First-principles data

We ran r²SCAN+rVV10 shifted to the HSE06 gap on Fe2Rb3Se4 in Pnma, orthorhombic and found that its refractive index at 589 nm (along a) is 2.24, its refractive index at 589 nm (along b) is 2.65 and its refractive index at 589 nm (along c) is 2.24.

We ran r²SCAN+rVV10 shifted to the HSE06 gap on C9H5AsS2 in P21/c and found that its refractive index at 589 nm (at 14° from c) is 1.97, its refractive index at 589 nm (along b) is 2.63 and its refractive index at 589 nm (at 42° from a) is 2.68.

We ran r²SCAN+rVV10 shifted to the HSE06 gap on C11H10Cl2N2O9 in P21212, orthorhombic and found that its refractive index at 589 nm (along a) is 1.75, its refractive index at 589 nm (along b) is 1.72 and its refractive index at 589 nm (along c) is 1.78.

When F6SrV in P-1, triclinic is calculated with r²SCAN+U shifted to the HSE06 gap, the refractive index at 589 nm (at 35° from b) is 1.60, the refractive index at 589 nm (nearly perpendicular to the ab plane) is 1.63 and the refractive index at 589 nm (at 44° from a) is 1.67.